Simulation summary

* Sc2ZrAlN (P4/mmm, tetragonal): DFT (r2SCAN) interband part of Im ε(ω) at a photon energy of 0.5 eV 6.5, interband part of Im ε(ω) at a photon energy of 0.75 eV 2.1, interband part of Im ε(ω) at a photon energy of 1 eV 8.5, interband part of Im ε(ω) at a photon energy of 1.25 eV 10, interband part of Im ε(ω) at a photon energy of 1.5 eV 11, interband part of Im ε(ω) at a photon energy of 2 eV 26
* C2HK5N4 (P4/ncc, tetragonal): r2SCAN+rVV10 Pugh ratio (K/G) 2.10, longitudinal speed of sound 4.86 km/s, transverse sound velocity 2.62 km/s, average sound velocity 2.93 km/s, T_Debye 331 K, κ_min 0.81 W/(m·K)
* EuRuGe (P4/nmm, tetragonal): DFT (r2SCAN) plasma energy 1.94 eV, root-mean-square Fermi velocity 2.30 ×10⁵ m/s, ρλ 32.7 ×10⁻¹⁶ Ω m², ωp,min 1.70 eV, largest principal plasma frequency 2.04 eV, resistivity scaling figure of merit ρλ for the best axis 29.5 ×10⁻¹⁶ Ω m²
* TlBa6Te2I3 (C2/m, monoclinic): r2SCAN+rVV10 principal EFG component Vzz at the Tl site 6.52 ×10²¹ V/m², Tl-site field-gradient asymmetry parameter 0.17, principal EFG component Vzz at the Te site 3.70 ×10²¹ V/m², Te-site field-gradient asymmetry parameter 0.00
* BaSrH4 (P4/mmm, tetragonal): DFT (r2SCAN) electron effective mass 0.55 m_0
* Cs2TlMoBr6 (Fm-3m): r2SCAN+U+rVV10 avg. Bader vol. (Cs) 42.7 Å³, avg. Bader vol. (Tl) 28.1 Å³, avg. Bader vol. (Mo) 15.2 Å³, avg. Bader vol. (Br) 39.8 Å³
* La6Bi2AsTe3 (C2/m, monoclinic): r2SCAN+rVV10 46 component of the elastic stiffness tensor in Voigt notation -10.4 GPa
* Ca4Ni2Zn3 (C2/m, monoclinic): DFT (r2SCAN) 11 component of the elastic stiffness tensor in Voigt notation 58.6 GPa, 12 component of the elastic stiffness tensor in Voigt notation 38.7 GPa, 13 component of the elastic stiffness tensor in Voigt notation 23.2 GPa, 22 component of the elastic stiffness tensor in Voigt notation 78.7 GPa, 23 component of the elastic stiffness tensor in Voigt notation 25.0 GPa, 33 component of the elastic stiffness tensor in Voigt notation 62.1 GPa
* Tm5Mg24 (I-43m, cubic): DFT (r2SCAN) reflectance dip wavelength 510 nm, R at the reflectance dip 68 %
* Cr3CoB3 (Cmcm): DFT (r2SCAN) (remark: metallic, and in good metals electrons carry most of the heat) Pugh ratio (K/G) 1.16, longitudinal speed of sound 8.37 km/s, transverse sound velocity 5.30 km/s, average sound velocity 5.83 km/s, T_Debye 845 K, κ_min 2.5 W/(m·K)
* ScZr2Sb (Cmcm, orthorhombic): DFT (r2SCAN) avg. Bader vol. (Sc) 13.6 Å³, avg. Bader vol. (Zr) 21.1 Å³, avg. Bader vol. (Sb) 38.2 Å³
* NbNi6Ga (P-6m2, hexagonal): DFT (r2SCAN) color coordinate L* 82, CIE a* 1, CIE b* 1, CIELAB chroma C* 1
* TaFe2Rh (P4/mmm, tetragonal): DFT (r2SCAN) plasma energy 4.41 eV, root-mean-square Fermi velocity 4.21 ×10⁵ m/s, ρλ 12.4 ×10⁻¹⁶ Ω m², ωp,min 4.37 eV, largest principal plasma frequency 4.49 eV, resistivity scaling figure of merit ρλ for the best axis 11.1 ×10⁻¹⁶ Ω m²
* NaMoO2(AsO4) (Pca21): DFT (r2SCAN) b-axis hole effective mass 4.3 m_0, c-axis hole effective mass 11 m_0, hole effective mass along the a axis 29 m_0
* Rb2AgGdCl6 (Fm-3m, cubic): r2SCAN+rVV10 avg. Bader vol. (Rb) 31.4 Å³, avg. Bader vol. (Ag) 18.1 Å³, avg. Bader vol. (Gd) 15.6 Å³, avg. Bader vol. (Cl) 33.5 Å³
* CaCoC (P21/c, monoclinic): DFT (r2SCAN) principal EFG component Vzz at the Ca site -1.71 ×10²¹ V/m², Ca-site field-gradient asymmetry parameter 0.36, magnitude of the Ca quadrupole coupling constant 1.69 MHz, highest-frequency Ca NQR line 0.357 MHz, principal EFG component Vzz at the Co site 5.16 ×10²¹ V/m², Co-site field-gradient asymmetry parameter 0.96
* SrMg3Cu (Pm-3m, cubic): DFT (r2SCAN) atomic volume 25.8 Å3/atom
* C14H14Cu2I2N4 (P-1, triclinic): r2SCAN+rVV10 effective hole mass along a direction 7° from the a axis 5.5 m_0, hole effective mass at 14° from the normal to the ab plane 8.9 m_0, hole mass 22° off [01−1] 36 m_0
* Cs2BeBr4 (Pnma, orthorhombic): hybrid DFT (HSE06) computed band gap 5.94 eV
* TlAuPuSe3 (Cmcm, orthorhombic): r2SCAN+rVV10 me*[100] 3.6 m_0, me* along c 14 m_0, electron effective mass along the b axis 40 m_0
* CaPd3Si2 (P6/mmm): DFT (r2SCAN) magnitude of the Pd quadrupole coupling constant 42.7 MHz, highest-frequency Pd NQR line 11.5 MHz, principal EFG component Vzz at the Si site -4.05 ×10²¹ V/m², Si-site field-gradient asymmetry parameter 0.00
* BiPt3O6 (Cmmm): DFT (r2SCAN) 6s-projected local density of states at the Fermi level per eV per bismuth atom 0.025, 6p-projected local density of states at the Fermi level per eV per bismuth atom 0.12, 5d-projected local density of states at the Fermi level per eV per platinum atom 0.44, 2p-projected local density of states at the Fermi level per eV per oxygen atom 0.13
* Sr2Cu3AgGa4 (P-4m2, tetragonal): DFT (r2SCAN) ε1 at 633 nm -17, imaginary part of the relative permittivity at 633 nm 12
* CsUSe3 (Pm-3m): r2SCAN+rVV10 energy above the hull (EAH) 0.0 meV/atom, cohesive energy 4.46 eV atom⁻¹, ρ 6.22 g/cm3, ΔHf (incl. SOC) -1.494 eV atom⁻¹